DFT results

According to HISS, the (100) surface plane of W-Pt compound WPt₅ (space group No. 65) (film thickness 5.8 Å) (remark: doubtful: it includes the strain energy of another functional's geometry) has a surface energy of 2.5 J/m2.
At the PET-OMat-S (machine-learned potential) level, the (100) surface of La3AuAg3 (space group Imm2) (9.3 Å film) shows a surface energy of 0.7 J/m2.
According to r2SCAN, ordered Mg₀.₅Hg₀.₅O(001) (space group No. 15) (film thickness 10.7 Å) has a surface energy of 0.4 J/m2.
At the PBEsol level, the (100) surface plane of V-W-Cr compound V₅W₂Cr (space group No. 139) (film thickness 10.6 Å) shows a surface energy of 3.0 J/m2.
At the HSE06 level, the (001) surface plane of gold aluminum sulfide (AuAlS₂) (space group No. 15) (film thickness 11.7 Å) shows a surface energy of 0.3 J/m2.
According to r2SCAN+D3(BJ), the (11-20) surface plane of calcium niobium boride (CaNbB₄) (space group No. 191) (film thickness 9.3 Å) has a surface energy of 2.9 J/m2.
According to SevenNet-l3i5 (machine-learned potential), the (001) surface plane of potassium aluminum sulfide (KAlS₂) (space group No. 15) (film thickness 7.6 Å) has a surface energy of 0.5 J/m2.
According to r2SCAN, the (10-10) surface plane of hafnium nickel selenide (Hf₆NiSe₂) (space group No. 189) (film thickness 6.3 Å) has a surface energy of 1.3 J/m2.
According to HISS+SOC, Ag₂SiTe₃(010) (space group No. 9) (film thickness 19.9 Å) (remark: doubtful: it includes the strain energy of another functional's geometry) has a surface energy of 0.3 J/m2.
At the r2SCAN+rVV10 level, BaCoO₈Te₂(100) (space group No. 12) (film thickness 4.2 Å) (remark: doubtful: it includes the strain energy of another functional's geometry) shows a surface energy of 0.8 J/m2.
At the MACE-MPA-0 (machine-learned potential) level, the (001) surface plane of zirconium cobalt germanide (ZrCoGe) (space group No. 62) (film thickness 10.7 Å) shows a surface energy of 2.2 J/m2.
At the PBEsol level, the (100) surface plane of strontium magnesium tin silicide (SrMg₂SnSi) (space group No. 107) (film thickness 4.6 Å) shows a surface energy of 0.8 J/m2.
According to PBEsol, the (100) surface plane of cadmium mercury telluride (CdHg₂Te₃) (space group No. 119) (film thickness 9.2 Å) has a surface energy of 0.2 J/m2.
According to N12, lanthanum diantimonide(100) (space group No. 129) (film thickness 4.5 Å) has a surface energy of 0.7 J/m2.
According to HISS, the (010) surface plane of Sr-Pd-Ag compound Sr₂PdAg (space group No. 11) (film thickness 4.6 Å) (remark: doubtful: it includes the strain energy of another functional's geometry) has a surface energy of 0.6 J/m2.
According to HSE06, strontium arsenide(100) (space group No. 71) (film thickness 9.1 Å) (remark: doubtful: it includes the strain energy of another functional's geometry) has a surface energy of 0.7 J/m2.
According to r2SCAN+SOC, the (11-20) surface of Hf6CN2 (space group P-31m) (11.1 Å film) has a surface energy of 2.7 J/m2.
According to LDA, the (001) surface of V2Al3 (space group P4132) (10.0 Å film) (remark: doubtful: it includes the strain energy of another functional's geometry) has a surface energy of 2.0 J/m2.
At the HISS level, C₂ScSe₂Y₃(11-20) (space group No. 156) (film thickness 3.7 Å) (remark: doubtful: it includes the strain energy of another functional's geometry) shows a surface energy of 1.0 J/m2.
According to HSE06, the (010) surface of KNaPdS2 (space group Cmc21) (5.5 Å film) has a surface energy of 0.4 J/m2.
According to r2SCAN, the (100) surface of Ca6ZnGa (space group I4/mmm) (13.1 Å film) has a surface energy of 0.6 J/m2.
At the PBEsol level, the (11-20) surface plane of scandium tin oxide (ScSnO₂) (space group No. 166) (film thickness 9.6 Å) shows a surface energy of 1.1 J/m2.
According to PBEsol, lanthanum indate(010) (space group No. 11) (film thickness 6.1 Å) has a surface energy of 0.9 J/m2.
According to r2SCAN+SOC, ordered Ba₀.₅Sr₀.₂₅Ca₀.₂₅(11-20) (space group No. 160) (film thickness 8.3 Å) (remark: doubtful: it includes the strain energy of another functional's geometry) has a surface energy of 0.4 J/m2.
At the HSE06 level, the (100) surface plane of Mg-Y-Al compound MgYAl₄ (space group No. 71) (film thickness 4.5 Å) (remark: doubtful: it includes the strain energy of another functional's geometry) shows a surface energy of 1.1 J/m2.
At the PBEsol level, the (11-20) surface plane of cerium palladium antimonide (CePdSb) (space group No. 194) (film thickness 6.8 Å) shows a surface energy of 1.2 J/m2.
According to r2SCAN, the (100) surface of YCo2BGe (space group I4mm) (5.6 Å film) has a surface energy of 2.2 J/m2.
At the PBEsol level, the (10-10) surface plane of Mg-La-Cu compound MgLaCu₂ (space group No. 194) (film thickness 7.9 Å) shows a surface energy of 1.3 J/m2.
At the PBEsol level, the (110) surface plane of tantalum molybdenum silicide (Ta₃MoSi₂) (space group No. 42) (film thickness 8.7 Å) shows a surface energy of 2.7 J/m2.
According to HISS, the (110) surface plane of Ca-La-Zn-In compound CaLaZnIn (space group No. 216) (film thickness 8.0 Å) (remark: doubtful: it includes the strain energy of another functional's geometry) has a surface energy of 0.8 J/m2.
At the r2SCAN+rVV10 level, AsS₂Y₃(10-10) (space group No. 164) (film thickness 10.2 Å) shows a surface energy of 1.4 J/m2.
According to r2SCAN+SOC, the (11-20) surface plane of strontium lanthanum platinum phosphide (SrLaPt₂P₂) (space group No. 164) (film thickness 4.1 Å) (remark: doubtful: it includes the strain energy of another functional's geometry) has a surface energy of 1.1 J/m2.